- α-quartz SiO$_2$(0001) with a geminal silanol density of 9.7 nm⁻², reacted HNEtMe (turned into C3H10N (with H from the slab, with no bond to the surface)), surface coverage 0.70 nm⁻²: r2SCAN on r2SCAN+rVV10 geometries (remark: other products may be lower) E$_{vac}$(with adsorbate) − E$_{vac}$(without adsorbate) -0.97 eV